DFT results

[r²SCAN] Te at the Σ5 (210)[001] symmetric tilt grain boundary in fcc Cu, one solute atom per 0.86 nm² (remark: this method missed its lab check): solute segregation energy to the lowest-energy site from a substitutional site in bulk Cu (negative if bound) = -1.08 eV